{"formula": "Ag1 B1 S2", "sg": "C2/c", "case": "(11-1)-oriented surface, terminated by S over Ag, from the bulk band edges", "xc": "r2SCAN+rVV10", "E_vac − E_VBM [eV]": 6.28}
{"formula": "SrCa(O2)2", "sg": "C2/m", "case": "(001) surface, ending in O over Sr, from the bulk band edges", "xc": "r2SCAN", "E_vac − E_VBM [eV]": 4.34}
{"formula": "Sr2VN3", "sg": "C2/c", "case": "(021) surface, ending in Sr over N, Sr (out of SrN), N (out of SrN), V, N and SrN, from the bulk band edges", "xc": "r2SCAN", "E_vac − E_VBM [eV]": 2.66}
{"formula": "rock-salt BaSe", "case": "(210)-oriented surface, terminated by half a layer of BaSe over BaSe, from the bulk band edges", "xc": "r2SCAN+rVV10", "E_vac − E_VBM [eV]": 4.60, "expt.": "BaSe (cubic, Fm-3m): ionisation energy 4.7 eV (298 K, photoelectric threshold)"}
{"formula": "As4 Cd1 Ge2 Mg1", "sg": "I-4", "case": "(101)-oriented surface, terminated by half a layer of As over Cd, from the bulk band edges", "xc": "r2SCAN+rVV10", "E_vac − E_VBM [eV]": 4.79}
{"formula": "Mg5CrS6", "sg": "C2/m", "case": "(111) surface, ending in Mg2S2 over MgCrS2, from the bulk band edges", "xc": "HSE06", "E_vac − E_VBM [eV]": 4.52}
{"formula": "F8 Rh1 Sr2", "sg": "C2/m", "case": "(010)-oriented surface, terminated by 2 F over Sr2RhF4, from the bulk band edges", "xc": "HSE06", "E_vac − E_VBM [eV]": 8.70}
{"formula": "Cd1 Mg2 Se2 Te1", "sg": "Cmc2_1", "case": "(310)-oriented surface, terminated by MgCdTeSe over MgSe, from the bulk band edges", "xc": "HSE06", "E_vac − E_VBM [eV]": 6.52}
{"formula": "Cd8 Se1 Te7", "sg": "F-43m", "case": "(100)-oriented surface, terminated by half a layer of Cd over 4 Te, from the bulk band edges", "xc": "r2SCAN+rVV10", "E_vac − E_VBM [eV]": 5.32}
{"formula": "orthorhombic Sr2Ge", "sg": "Pnma", "case": "(101) surface, ending in Sr over SrGe, from the bulk band edges", "xc": "r2SCAN", "E_vac − E_VBM [eV]": 2.40}
{"formula": "C12H10MgO5S", "sg": "C2/c", "case": "(010) surface, ending in 2 H over C2H2, from the bulk band edges", "xc": "r2SCAN+rVV10", "E_vac − E_VBM [eV]": 4.85}
{"formula": "La4 Li1 Ni1 O8", "sg": "Cmmm", "case": "(131)-oriented surface, terminated by half a layer of O over 2 La, from the bulk band edges", "xc": "r2SCAN+U", "E_vac − E_VBM [eV]": 5.57}
{"formula": "Al1 H6 K2 Li1", "sg": "R-3m", "case": "(01-12)-oriented surface, terminated by K over H, from the bulk band edges", "xc": "r2SCAN", "E_vac − E_VBM [eV]": 3.52}
{"formula": "Ba1 O6 Sr5", "sg": "C2/m", "case": "(111)-oriented surface, terminated by Sr2O2 over BaSrO2, from the bulk band edges", "xc": "HSE06", "E_vac − E_VBM [eV]": 4.34}
{"formula": "K(H2SO4)(HSO4)", "sg": "P21/c", "case": "(011) surface, ending in H over 2 O and H, from the bulk band edges", "xc": "HSE06", "E_vac − E_VBM [eV]": 8.31}
{"formula": "Gd5Y3O12", "sg": "I212121", "case": "(101) surface, ending in GdO2 over Y2O, from the bulk band edges", "xc": "r2SCAN", "E_vac − E_VBM [eV]": 5.02}